DFT results

- (112)-oriented Rh₂SnV surface (I4/mmm, No. 139), Rh2SnV-terminated, with Rh2SnV beneath: DFT (r2SCAN) work function φ 4.47 eV
- (10-11)-oriented Al₂ILa₂ surface (P6₃/mmc, No. 194), La-terminated, with Al beneath: r²SCAN+rVV10 work function φ 3.49 eV
- (111)-oriented Mn₃NSn antiperovskite surface, terminated by a half-occupied layer of N, with Mn₃Sn beneath: DFT (r2SCAN) work function φ 4.58 eV
- (01-12)-oriented K₈Na₃Tl₁₃ surface (R-3m, No. 166), K-terminated, with Tl beneath: DFT (r2SCAN) work function φ 2.38 eV